compound & case & method & remark & Hirshfeld spin population of Mg, N↑ − N↓ [Bohr magnetons] & net spin magnetization [Bohr magnetons] \\
\hline
Mg adatom on free-standing 1T-phase PtSe2 monolayer with a single Pt monovacancy & where it lands from above & r2SCAN+rVV10 & the spin state depends on the k-mesh & 0.00 & 0.0 \\